Computed values

Task: estimate the PBE+D3(BJ) result for Mo6Li2P3Cl3 [Pm, #6].
Answer: formation enthalpy -0.38 eV per atom

Q: What does SevenNet-l3i5 (machine-learned potential) give for Cd2Mg7ZnTe10 [Pm]?
A: The formation enthalpy is -0.75 eV per atom.

Task: estimate the DFT-r2SCAN result for AlSb [F-43m].
Answer: formation enthalpy -0.26 eV per atom
In experiments on it, the formation enthalpy is -50.2 kJ/mol (zincblende, 300 K).

Q: What does DFT-PBEsol give for C11b Ni2Ta (remark: doubtful: it includes the strain energy of another functional's geometry)?
A: The formation enthalpy is -0.34 eV per atom.

Task: estimate the DFT-r2SCAN result for TaBiS4 [Cm, #8] (remark: doubtful: it includes the strain energy of another functional's geometry).
Answer: formation enthalpy -0.61 eV per atom

Task: estimate the rev-vdW-DF2 result for Ge2SbAsTe5 [P3m1, #156].
Answer: formation enthalpy -0.08 eV per atom

Task: estimate the PET-MAD-S 1.6 (machine-learned potential) result for SnGeBi4Te8 [C2/m, #12] (remark: doubtful: it includes the strain energy of another functional's geometry).
Answer: formation enthalpy -0.24 eV per atom

Q: What does DFT-r2SCAN give for TaSbNbAsO10 [Amm2, #38] (remark: doubtful: it includes the strain energy of another functional's geometry)?
A: The formation enthalpy is -2.07 eV per atom.

Q: What does DFT (LDA) give for NiAs2 [Fm-3m]?
A: The formation enthalpy is -0.10 eV per atom.

Task: estimate the DFT (LDA) result for Fe8SeSTe6 [Amm2] (remark: doubtful: it includes the strain energy of another functional's geometry).
Answer: formation enthalpy -0.09 eV per atom

Task: estimate the DFT-PBEsol result for Al2NP [R-3m, #166].
Answer: formation enthalpy -0.52 eV per atom

Task: estimate the revPBE result for Al2S3 [R-3c] (remark: doubtful: it includes the strain energy of another functional's geometry).
Answer: formation enthalpy -0.94 eV per atom
Measurements on Al2S3 (P61) find a formation enthalpy of -172.9 kcal/mol (298 K, combustion microbomb calorimetry).